Calculated properties

With DFT (PBEsol), we obtain for the band of the skeletal bend at CH bonded to two C and Ru (mixed with the skeletal bend at Ru bonded to two C and 9 Ru; bend of CH bonded to two C and Ru; the higher in wavenumber of 2 such; one mode per cell) at the reacting site before the step C5H5* → C5H4* + H* (earlier: Cp is adsorbed alone) on bare Ru(0001) (1.0 nm² cell) (remark: not checked against measurements) a surface-normal component of the infrared intensity per cell of 0.0 km/mol. Calculations on the gas-phase ligand exchange HfF4 + SiCl4 → HfClF3 + SiCl3F with transition-state theory with Eckart tunneling on PW6B95-D3(BJ)//ωB97X-D3(BJ) (remark: not checked against measurements; part of the path wasn't followed, so the barrier may be higher) yield a log10 k_HPL at 100 °C (k in cm³/molecule/s) of -20.1, a log10 k_HPL at 200 °C (k in cm³/molecule/s) of -18.9, a log10 k_HPL at 300 °C (k in cm³/molecule/s) of -18.1 and a log10 k_HPL at 400 °C (k in cm³/molecule/s) of -17.6.